Experimentally, BaO (Fm-3m) has a linear thermal expansion coefficient of 17.8 10⁻⁶/K (B1, 293 to 1148 K). With fully quasi-harmonic phonons in HSE06 (with r2SCAN's k-mesh correction), we obtain for rock-salt barium oxide (Fm-3m) a mean linear thermal expansion at 300 K in the full quasi-harmonic approximation by HSE06 of 19.5 10⁻⁶/K.

Calculations on triclinic Ag3AuIn2(SO4)6 (P-1) with r2SCANh yield a calculated least direct gap of 1.90 eV, a density of 4.52 g/cm³ and an energy above competing phases of 20 meV/atom.

With PBEsol, we obtain for the (112) surface of Ni2CuSi (I4/mmm) (no spin) a work function of 5.06 eV.

Calculations on the (010) face of orthorhombic CsCuHfSe3 (Cmcm) with r2SCAN yield a surface energy of 0.26 J/m2.

Calculations on SiOTe (P21/c) with r2SCAN+rVV10 yield a magnetic moment of 0.00 μB/atom.

With r2SCAN, we obtain for a neutral Te monovacancy (V_Te) in trigonal Li2Sr2Mg2SiTeSe2 (P-3m1) (under tellurium-rich conditions) a formation energy of 4.47 eV.

Calculations on orthorhombic LaNi2As2 (Imm2) with r2SCAN yield a density of 7.49 g/cm³, a cohesive energy of 4.69 eV/atom and a states at Fermi level of 0.465 per eV per atom.

Calculations on tetragonal Pd2AlBi (P4/nmm) with r2SCAN yield a bulk modulus of 83 GPa.

With a hydrogen-like model (on r2SCAN+rVV10's band mass), we obtain for Cl substituting for Se (Cl_Se) in trigonal Y4As2Se3 (P-3m1) (remark: a hydrogen-like estimate) a Cl's donor level below the conduction-band bottom of 0.03 eV and a defect's deepest level, from the nearer band edge of 0.03 eV.

Calculations on rhombohedral LiSrCaAlSbSe2 (R-3m) with HSE06 yield a calculated least direct gap of 2.19 eV and a calculated band gap with spin-orbit coupling of 1.38 eV.

Calculations on cubic LiTaIrGa (F-43m) with r2SCAN+rVV10 yield a bulk modulus of 198 GPa.

Calculations on monoclinic Pd(SeO3)2 (P21/c) with r2SCAN+rVV10 yield a volume of 13.4 Å³/atom.

With r2SCAN, we obtain for orthorhombic Sr7Ag24CuF48 (Cmm2) (remark: the magnetic order is undecided) a magnetic moment of 0.09 μB/atom.

With r2SCAN, we obtain for rhombohedral Hf8CN4 (R-3m) a shear modulus of 104 GPa and a Young's modulus of 267 GPa.

With r2SCAN+rVV10, we obtain for tetragonal CsRh48Te8 (P4mm) a density of 10.24 g/cm³, an energy above competing phases of 51 meV/atom, a cohesive energy of 5.36 eV/atom and a states at Fermi level of 1.14 per eV per atom.

With r2SCAN (on a learned potential's structures, which DFT didn't relax again where its forces were small, with any size correction from that potential's own relaxations), we obtain for LaAsO4 (I41/a) (ion: H, by: interstitial, directions: 1) a migration barrier for interstitial H along the easiest path of 0.29 eV.